Computed values

According to r2SCAN+rVV10, the (010) surface of BaIn2Se4 in Fddd (ending in Se over 2 Ba and, on the other side, ending in Se over In) has an average surface energy of the two slab faces of 0.60 J/m², an energy of occupied surface states above the valence band maximum of 0.52 eV and a mean tensile surface stress averaged over in-plane directions of 0.2 N/m. According to r2SCAN, hexagonal gadolinium scandium oxide(11-20) in P6₃/mmc, No. 194 (outermost layer GdScO₃, subsurface GdScO₃) has a calculated E_gap at the surface of 3.37 eV. At the DD-RSH-CAM level, aluminum-site silicon in orthorhombic AlCa₃P₃ in Pnma, No. 62 (remark: further charges may be stable) shows a (+1/0) CTL above the VBM of 1.59 eV and a (+1/0) CTL below the CBM of 0.15 eV. According to HSE06, a random solid solution of (AgₓCu₁₋ₓ)₂CdSiS₄ (x = 0.625) in Pmn2₁, No. 31 has a calculated bandgap of 2.2 eV. At the r2SCAN level, orthorhombic red copper oxide(1 1 0) in Imma, No. 74 (outermost layer half a layer of Cu, subsurface O) shows a surface energy σ of 0.9 J/m². At the r2SCAN with HSE06 band edges level, a sodium vacancy defect in cubic As₄GeNa₈ in Fd-3m, No. 227 (site 16c at 0 0 0) (remark: further charges may be stable) shows a no. of unpaired electrons for defect charge +3 of 0.00, a no. of unpaired electrons for defect charge 0 of 1 and a no. of unpaired electrons for defect charge -1 of 0.00. According to HSE06, selenium-site arsenic in monoclinic silicon(IV) selenide in P2₁/c, No. 14 (site 4e at 0.49 0.19 0.73) has a (+1/0) CTL above the VBM of 0.70 eV, a (+1/0) CTL below the CBM of 2.54 eV, a (0/-1) CTL above the VBM of 1.70 eV and a (0/-1) CTL below the CBM of 1.54 eV. According to r2SCAN+rVV10 with HSE06 band edges, selenium-site nitrogen in monoclinic As₂S₂Se in P2₁/c, No. 14 (in the growth that favours it most) has an E_form (E_F at midgap) of 2.94 eV. At the r2SCAN level, a neutral O vacancy in ZnGa2O4 in Imma (site 8h at 0 0.01 0.24, O-rich) shows a defect formation enthalpy ΔH_f of 4.8 eV. At the HSE06 level, an oxygen vacancy defect in monoclinic KNd(SO₄)₂·H₂O in P2₁/c, No. 14 (remark: 4f levels left out) shows a (0/-2) CTL above the VBM of 5.63 eV and a (0/-2) CTL below the CBM of 1.90 eV. At the r2SCAN level, oxygen-site nitrogen adjacent to gallium-site lithium in β-gallium sesquioxide shows a lowest obtained energy ΔE_min at 3.64 Å defect spacing and charge -3, measured from the closest-pair configuration of -0.76 eV. According to r2SCAN with HSE06 band edges, gallium on the arsenic site in α-quartz-type gallium(III) arsenate (in the growth that favours it most) has an E_form (E_F at midgap) of 4.49 eV. According to r2SCAN with HSE06 band edges, barium-site potassium in orthorhombic Ba₄MgN₆Si₂ in Fddd, No. 70 (site 16g at 0.12 0.12 0.47) (remark: further charges may be stable) has a (0/-1) CTL above the VBM of 0.46 eV and a (0/-1) CTL below the CBM of 2.10 eV. According to r2SCAN with HSE06 band edges, vanadium-site iron in β-silver vanadium trioxide in Cm, No. 8 (site 2a at 0.42 0 0.64, in equilibrium with the phases into which the crystal would decompose) (remark: further charges may be stable) has an E_form at the VBM (q = +3) of 2.25 eV, an E_form at the VBM (q = 0) of 1.61 eV, an E_form at the VBM (q = -1) of 3.01 eV and an E_form at the VBM (q = -2) of 4.93 eV. According to r2SCAN+rVV10, orthorhombic sodium tetrabromogallate(0 1 0) in Pnma, No. 62 (outermost layer half a layer of Br, subsurface NaGaBr₂) has a surface energy σ of 0.1 J/m². At the r2SCAN level, an isolated Ga impurity in tetragonal Ag₂Si₂Y in I4/mmm, No. 139 (remark: it replaces Si; with a chemical potential of -0.17 eV for the replaced atom) shows an E_sol relative to the pure solute element of -0.22 eV. At the r2SCAN+rVV10 level, a neutral platinum vacancy defect in rhombohedral platinum(IV) selenide in R-3m, No. 166 (Pt-rich) shows a defect formation enthalpy ΔH_f of 3.4 eV. According to HSE06, Ni on Nb's site in Sr4AlNbO8 in P21/c has a (+1/-1) CTL above the VBM of 1.07 eV, a (+1/-1) CTL below the CBM of 3.53 eV, a (-1/-2) CTL above the VBM of 2.05 eV, a (-1/-2) CTL below the CBM of 2.55 eV, a (-2/-3) CTL above the VBM of 2.35 eV and a (-2/-3) CTL below the CBM of 2.26 eV. According to r2SCAN, tetragonal Ba₃O₆Sc₂(0 0 1) in I4/mmm, No. 139 (outermost layer O, subsurface Ba) has a surface energy σ of 0.6 J/m². According to HSE06, gallium-site germanium in wurtzite gallium mononitride in P6₃mc, No. 186 (remark: shallow levels aren't counted) has a lowest-energy charge state throughout the bandgap of 1 e. At the r2SCAN level, hexagonal Mn₃Ni(10-10) in P6₃/mmc, No. 194 (outermost layer 2 Mn, subsurface MnNi) shows a surface energy σ of 1.7 J/m². According to r2SCAN, a random alloy of Nb0.5V0.5 in Im-3m has a formation enthalpy of 0.1 eV per atom. At the r2SCAN+rVV10 level, rhombohedral In₃Te₄(0001) in R-3m, No. 166 (outermost layer Te, subsurface In) shows a workfunction of 5.1 eV. At the r2SCAN+rVV10 with HSE06 band edges level, promethium-site zirconium in monoclinic Cs₃PmPr₂S₆ in C2/m, No. 12 (remark: further charges may be stable; 4f levels left out) shows a (+1/0) CTL above the VBM of 2.64 eV and a (+1/0) CTL below the CBM of 0.36 eV.